transition-state theory on HSE06-D3(BJ)//r2SCAN+rVV10 (no better than guessing on published processes) run on Si0.5Ge0.5(100)-(2×1), with one Cl on each dimer atom versus amorphous SiO2 with 4.1 OH per nm², initial uptake of B2H6 with no inhibitor, precursor at 10 Pa (remark: r2SCAN+rVV10 missed its lab check on sticking probabilities; first steps on ideal surfaces, not a film's selectivity; one patch of a glass that a learned potential made; the limits are for a further step that takes 1 s or no time; the slab has a lower form; this approach missed its lab check on selectivity; uptake on Cl-terminated SiGe may be too low) finished: lower bound on log10 of the ratio of the uptake rate on Cl-terminated SiGe to that on SiO2 at 400 °C = -12.8, lower bound on log10 of the ratio of the uptake rate on Cl-terminated SiGe to that on SiO2 at 500 °C = -12.8, lower bound on log10 of the ratio of the uptake rate on Cl-terminated SiGe to that on SiO2 at 600 °C = -12.9, upper limit of log10 S at 400 °C (S = uptake rate on Cl-terminated SiGe divided by that on SiO2) = -6.7, upper limit of log10 S at 500 °C (S = uptake rate on Cl-terminated SiGe divided by that on SiO2) = -5.8, upper limit of log10 S at 600 °C (S = uptake rate on Cl-terminated SiGe divided by that on SiO2) = -5.1